DFT results

| Formula | Symmetry | System | Functional | Computed E_g [eV] |
|---|---|---|---|---|
| C7H5Br2NO2 | No. 2 | -3% uniaxial strain along [001], other dimensions held | rVV10 | 2.57 |
| NaBaLaBr6 | No. 143 | +0.5% biaxial strain in the (0001) plane | r²SCAN | 3.56 |